Computed values

According to PBEsol, Na4Mg2Zn2SbAs3 (space group Fmm2) has a highest zone-centre vibration of the computed cell of 274.2 cm⁻¹.
According to r2SCAN, Cd6TeS5 (space group P1) has a highest zone-centre vibration of the computed cell of 310.4 cm⁻¹ and an energy of mixing from CdTe and CdS in the P3121 structure of 27.16 meV/atom.
At the r2SCAN level, monoclinic Fr2AsOCl3F2 (space group Cm, No. 8) shows a highest zone-centre vibration of the computed cell of 851.8 cm⁻¹ and an energy of mixing from Fr2AsOF5 and Fr2AsOCl5 in the I4mm structure of 13.88 meV/atom.
According to PBEsol, rhombohedral LiFeZr2O6 (space group R3, No. 146) has a highest zone-centre vibration of the computed cell of 679.8 cm⁻¹ and a largest spin moment on one atom of 3.881 μB.
According to r2SCAN, LuAlSi2O7 (space group C2) has a highest zone-centre vibration of the computed cell of 1023 cm⁻¹ and an energy of mixing from Lu2Si2O7 and Al2Si2O7 in the C2/m structure of -2.460 meV/atom.
According to LC-ωPBE, monoclinic MgVO2 (space group C2/m, No. 12) (-1% axial strain in the [100] direction) has a highest zone-centre vibration of the computed cell of 591.6 cm⁻¹, a largest spin moment on one atom of 2.372 μB, an energy relative to the unstrained cell of 0.816 meV/atom and a uniaxial stress, positive in tension of -2.728 GPa.
According to PBEsol, orthorhombic BaSbO2Cl (space group Cmcm, No. 63) has a highest zone-centre vibration of the computed cell of 576.7 cm⁻¹.
According to LDA, Ba3ZnO4 (space group Cmmm) has a highest zone-centre vibration of the computed cell of 477.1 cm⁻¹.
At the PET-OMAD-S (machine-learned potential) level, orthorhombic Sc2Nb2SnGe (space group Imma, No. 74) shows a highest zone-centre vibration of the computed cell of 260.5 cm⁻¹.
At the HSE06 level, monoclinic Rb2KNa3F6 (space group C2, No. 5) shows a highest zone-centre vibration of the computed cell of 354.3 cm⁻¹.
According to r2SCAN, orthorhombic CsLi2Bi (space group Pmmn, No. 59) has a highest zone-centre vibration of the computed cell of 378.0 cm⁻¹.
According to r2SCAN, BaO2 (space group Cmcm) has a highest zone-centre vibration of the computed cell of 885.5 cm⁻¹.
According to r2SCAN, RuWO4 (space group I41md) has a highest zone-centre vibration of the computed cell of 875.4 cm⁻¹.
According to r2SCAN, monoclinic SrSn2S3 (space group C2/m, No. 12) has a highest zone-centre vibration of the computed cell of 246.6 cm⁻¹.
According to PBEsol, orthorhombic Mg4Bi2AsPO12 (space group Amm2, No. 38) has a highest zone-centre vibration of the computed cell of 1088 cm⁻¹.
According to r2SCAN, tetragonal LaScV2O8 (space group I-4m2, No. 119) has a highest zone-centre vibration of the computed cell of 929.3 cm⁻¹ and an energy of mixing from LaVO4 and ScVO4 in the I41/amd structure of 62.72 meV/atom.
At the r2SCAN level, monoclinic AgAlSiTe2Se2 (space group C2, No. 5) shows a highest zone-centre vibration of the computed cell of 388.0 cm⁻¹ and an energy of mixing from AgAlSiTe4 and AgAlSiSe4 in the I-4 structure of 12.64 meV/atom.
At the SevenNet-l3i5+D3(BJ) (machine-learned potential) level, monoclinic Te2SbAsI2 (space group Pm, No. 6) shows a highest zone-centre vibration of the computed cell of 189.0 cm⁻¹ and an energy of mixing from TeAsI and TeSbI in the P21/m structure of 8.385 meV/atom.
At the r2SCAN level, orthorhombic Ba4SrAu2S4O4 (space group Immm, No. 71) shows a highest zone-centre vibration of the computed cell of 480.9 cm⁻¹.
At the PBEsol level, InAlGa2P4 (space group Pmm2) shows a highest zone-centre vibration of the computed cell of 441.2 cm⁻¹ and an energy of mixing from InGa3P4 and InAl3P4 in the Pmm2 structure of 3.526 meV/atom.
According to HSE06, orthorhombic MgNiO2 (space group Pmmm, No. 47) (-3% axial strain in the [001] direction) has a highest zone-centre vibration of the computed cell of 608.9 cm⁻¹, a largest spin moment on one atom of 1.681 μB, an energy relative to the unstrained cell of 8.956 meV/atom and a uniaxial stress, positive in tension of -11.01 GPa.
According to HSE06, tetragonal GeC2Si5 (space group I-4, No. 82) has a highest zone-centre vibration of the computed cell of 728.2 cm⁻¹ and an energy of mixing from Ge3Si5 and C3Si5 in the I-42m structure of 53.79 meV/atom.
At the r2SCAN level, orthorhombic CaHfO3 (space group Cmcm, No. 63) shows a highest zone-centre vibration of the computed cell of 742.5 cm⁻¹.
According to HSE06, monoclinic InGaPSb (space group Cc, No. 9) has a highest zone-centre vibration of the computed cell of 348.3 cm⁻¹ and an energy of mixing from In2PSb and Ga2PSb in the I-42d structure of 8.122 meV/atom.
At the r2SCAN level, tetragonal Co4Ni4As3P (space group I4mm, No. 107) shows a highest zone-centre vibration of the computed cell of 446.1 cm⁻¹ and an energy of mixing from CoNiP and CoNiAs in the P4/nmm structure of 6.469 meV/atom.
According to r²SCAN+D3(BJ), monoclinic Sb2O2Se (space group P21/m, No. 11) has a highest zone-centre vibration of the computed cell of 640.1 cm⁻¹.
At the SevenNet-0 (machine-learned potential) level, cubic In4AsN3 (space group Pm-3m, No. 221) shows a highest zone-centre vibration of the computed cell of 291.9 cm⁻¹.
According to r2SCAN, orthorhombic Rb3ClIBr (space group Imm2, No. 44) has a highest zone-centre vibration of the computed cell of 120.4 cm⁻¹ and an energy of mixing from Rb3ClBr2 and Rb3ClI2 in the Immm structure of 5.553 meV/atom.
At the HSE06 level, ZnInGaTe2S2 (space group P1) shows a highest zone-centre vibration of the computed cell of 325.0 cm⁻¹ and an energy of mixing from ZnInGaTe4 and ZnInGaS4 in the I-4 structure of 24.89 meV/atom.
At the r2SCAN level, tetragonal Cd3ZnSe4 (space group I-42m, No. 121) shows a highest zone-centre vibration of the computed cell of 202.0 cm⁻¹.
At the r2SCAN level, rhombohedral KCl3 (space group R-3m, No. 166) shows a highest zone-centre vibration of the computed cell of 273.0 cm⁻¹.
At the HSE06+D3 level, trigonal Al3GaS4F4 (space group P3m1, No. 156) shows a highest zone-centre vibration of the computed cell of 835.4 cm⁻¹ and an energy of mixing from GaSF and AlSF in the P3m1 structure of 0.334 meV/atom.